Computed values

PET-OMat-S (machine-learned potential) predicts that YRhPdIn in F-43m has a formation energy of -0.75 eV/atom.

HSE06+D3(BJ) predicts that Bi5SbS2Te7 in Cm (remark: doubtful: it includes the strain energy of another functional's geometry) has a formation energy of -0.24 eV/atom.